First-principles data

At the rev-vdW-DF2 level, the surface reaction CCHC(C)CHO(ads) + O(ads) → CCHC(C)CO(ads) + OH(ads) on Ru(10-11) shows a carbon-hydrogen distance in the activated complex (bond being broken) of 1.49 angstrom, a TS H···O distance (bond formation) of 1.15 angstrom, a magnitude of the TS imaginary frequency with the slab atoms held fixed of 1161 1/cm, a net Bader charge of the adsorbate at the transition state of -2.11 e and a ZPE correction to the forward barrier of -0.16 eV.
At the rev-vdW-DF2 level, the reaction CH3CHC(C)O* → CH2CHC(C)O* + H* on Mo(321) shows a carbon-hydrogen distance in the activated complex (bond being broken) of 1.59 angstrom, a magnitude of the TS imaginary frequency with the slab atoms held fixed of 822 1/cm, a net Bader charge of the adsorbate at the transition state of -1.95 e and a ZPE correction to the forward barrier of -0.15 eV.
At the rev-vdW-DF2 level, CH₂NH₂(a) → CHNH₂(a) + H(a) on the Rh(111) facet shows a carbon-hydrogen distance in the activated complex (bond being broken) of 1.55 angstrom, a magnitude of the TS imaginary frequency with the slab atoms held fixed of 801 1/cm, a net Bader charge of the adsorbate at the transition state of -0.04 e and a ZPE correction to the forward barrier of -0.15 eV.
According to rev-vdW-DF2, the reaction Ir(MeCp)(chd)* + O* → Ir(cyclo[C(CH2)CHCHCHCH])(chd)* + OH* on Ir(111) precovered with 5.0 O per nm² (1.61 nm² cell, chd: 1,3-cyclohexadiene) has a carbon-hydrogen distance in the activated complex (bond being broken) of 1.33 angstrom, a TS H···O distance (bond formation) of 1.26 angstrom, a magnitude of the TS imaginary frequency with the slab atoms held fixed of 1026 1/cm, a net Bader charge of the adsorbate at the transition state of -0.42 e and a ZPE correction to the forward barrier of -0.12 eV.